Calculated properties

Formula & System & Method & Remark & Result \\
\hline
the second intermediate in the aqueous cleavage of the Si-H bond of Si(OSiH3)3-H (a cluster model of silicon's native oxide) by OH⁻ with N(CH3)4⁺ & 3 further explicit waters, etchant at 1 mol/L, its parts already together, associative path; at this point: with the bond broken and a new group on the center & B3LYP-D4/C-PCM & - & d(Si–H) for the bond to the leaving group 3.464 Å \\
gas-phase oxidative-addition pathway from CoCl$_2$ + SiH$_4$ to CoH(SiH$_3$)Cl$_2$ & - & ωB97X-D3(BJ) & a species has a lower, rearranged form; a species is a high-lying sextet, not what would really form & r_Si–H (broken bond, product geometry) 3.75 Å; Si–H Mayer bond order in the product (broken bond) 0.00; new Co–Si bond length in the product 2.73 Å; Mayer's bond order for the new cobalt-silicon bond in the reaction product 0.41; new Co–H bond length in the product 1.65 Å; Mayer's bond order for the new cobalt-hydrogen bond in the reaction product 0.72 \\
second transition state in the aqueous oxidation of the Si-H bond of Si(SiH3)(CH3)(OH)-H (a cluster model of silicon with carbon) by HO2⁻ & 3 further explicit waters, etchant at 1 mol/L, multistep oxidation; at this point: H-O forms, Si-H breaks, O-O breaks and H transfer & B3LYP-D4/C-PCM & - & d(Si–H) for the bond to the leaving group 1.626 Å; magnitude of the unstable-mode frequency 594 cm-1 \\
second transition state in the aqueous cleavage of the Si-H bond of SiH-H on an edge of a ten-atom cage cut from silicon and capped with H, as on a (100) face (a cluster model of silicon) by OH⁻ & 3 further explicit waters, etchant at 1 mol/L, associative path; at this point: Si-H breaks & B3LYP-D4/C-PCM & - & d(Si–H) for the bond to the leaving group 2.562 Å; magnitude of the unstable-mode frequency 102 cm-1 \\
gas-phase insertion TS for SiHCl$_3$ + SiH$_2$ → SiH$_3$SiCl$_3$ & singlet PES, step 2/2 & ωB97X-D3(BJ) & - & r(Si–H) of the scissile bond 3.50 Å; bond order (Mayer) of the Si–H bond broken on going from reactants to products 0.00; interatomic distance for the Si-Si bond made in the reaction 2.94 Å; Mayer bond index for the Si-Si bond formed by the reaction 0.26; Si-H internuclear distance for the bond formed in going from reactants to products 1.52 Å; Mayer bond order of the Si–H bond formed in the reaction 0.93 \\
gaseous SiH3Ph & name: phenylsilane & ωB97X-D3(BJ) & - & distance between the central Si atom and a coordinating H atom 1.487 Å; distance between the central Si atom and a coordinating C atom 1.867 Å; smallest ∠(C–Si–H) 109 deg; widest angle at silicon between Si–C and Si–H bonds 111 deg; smallest angle between two Si–H bonds at the same Si atom 108 deg; ∠(H–Si–H)_max 109 deg \\
first transition state in the aqueous cleavage of the Si-H bond of SiH2(GeH3)-H (a cluster model of SiGe) by OH⁻ & 3 further explicit waters, etchant at 1 mol/L, associative path; at this point: Si-O forms & B3LYP-D4/C-PCM & - & d(Si–H) for the bond to the leaving group 1.481 Å; magnitude of the unstable-mode frequency 102 cm-1; bond-forming Si–O distance 2.439 Å; bond angle between the attacking and departing groups 76 deg \\
gas-phase ligand exchange SiH(N(CH3)2)3 + Al(CH3)3 → Si(CH3)(N(CH3)2)3 + AlH(CH3)2 & - & ωB97X-D3(BJ) & - & internuclear separation of the reacting Si–H bond in the first reactant 1.49 Å; MBO of the reacting Si–H bond in reactant 1 0.97; q(Si) (Hirshfeld, reactant 1) 0.41 e; R_Al–C (reacting bond in reactant 2) 1.96 Å; Mayer bond order of the reacting Al-C bond in the second reactant 1.05; Hirshfeld partial charge on the Al atom of the second reactant 0.59 e \\
aqueous SiH3-H & before any attack on the bond shown by the dash & B3LYP-D4/C-PCM & - & d(Si–H) for the bond to the leaving group 1.484 Å \\
gaseous SiH2(iBu) & name: dihydrido(isobutyl)silicon & ωB97X-D3(BJ) & - & distance between the central Si atom and a coordinating H atom 1.492 Å; distance between the central Si atom and a coordinating C atom 1.881 Å; C–Si–H valence angle 111 deg; angle subtended at Si by two H atoms 109 deg \\
first transition state in the aqueous oxidation of the Si-H bond of Si(SiH3)(OH)2-H (a cluster model of silicon) by H2O2 & 3 further explicit waters, etchant at 1 mol/L, multistep oxidation; at this point: Si-O forms and H transfer & B3LYP-D4/C-PCM & - & d(Si–H) for the bond to the leaving group 1.522 Å; magnitude of the unstable-mode frequency 445 cm-1; bond-forming Si–O distance 1.994 Å; bond angle between the attacking and departing groups 178 deg \\
second transition state in the aqueous cleavage of the Si-H bond of Si(AsH2)(SiH3)(OH)-H (a cluster model of silicon with arsenic) by HF & 3 further explicit waters, etchant at 1 mol/L, associative path; at this point: Si-H breaks and H transfer & B3LYP-D4/C-PCM & - & d(Si–H) for the bond to the leaving group 1.767 Å; magnitude of the unstable-mode frequency 969 cm-1 \\
transition state in the aqueous cleavage of the Si-H bond of SiH(SiH3)2-H (a cluster model of silicon) by HCl & 3 further explicit waters, etchant at 1 mol/L, its parts already together, direct path with no adduct; at this point: Si-Cl forms, Si-H breaks and 2 H transfers & B3LYP-D4/C-PCM & - & d(Si–H) for the bond to the leaving group 1.720 Å; magnitude of the unstable-mode frequency 721 cm-1; bond-forming Si–Cl distance 2.445 Å; bond angle between the attacking and departing groups 178 deg \\
gaseous SiH(OEt)3⁺ & doublet, cation of: triethoxysilane & ωB97X-D3(BJ) & - & distance between the central Si atom and a coordinating H atom 1.465 Å; shortest center-to-ligand Si-O distance 1.596 Å; maximum Si–O distance (central atom to ligand) 1.787 Å; smallest ∠(H–Si–O) 102 deg; widest angle at silicon between Si–H and Si–O bonds 119 deg; smallest angle between two Si–O bonds at the same Si atom 100 deg \\
gaseous SiHClI2⁻ & doublet, anion of: chlorodiiodosilane & ωB97X-D3(BJ) & - & Si–H separation 1.488 Å; Si–Cl separation 2.113 Å; distance between the central Si atom and a coordinating I atom 2.655 Å; Cl–Si–H valence angle 102 deg; Cl–Si–I valence angle 101 deg; H–Si–I valence angle 96 deg \\
gaseous SiH(NMe2)2⁻ & singlet, anion of: bis(dimethylamido)hydridosilicon & ωB97X-D3(BJ) & - & distance between the central Si atom and a coordinating H atom 1.545 Å; distance between the central Si atom and a coordinating N atom 1.825 Å; H–Si–N valence angle 94 deg; angle subtended at Si by two N atoms 107 deg \\